Calculated properties

DFT (r2SCAN) run on Sc2ZrRh3Si3 (Amm2) finished: reflectance at 450 nm = 49 %, reflectance at 550 nm = 47 %, reflectance at 633 nm = 48 %, reflectance at 650 nm = 48 %